First-principles data

compound & system & functional & shortest Mg-Ir distance from the solute [Å] & Bader charge of solute Mg [e] & Voronoi volume of the Mg solute [Å^3] \\
\hline
Mg at the Σ3 (112)[1-10] symmetric tilt grain boundary in fcc Ir & most stable site, one solute atom per 0.72 nm² & r2SCAN & 2.69 & 1.64 & 14.4 \\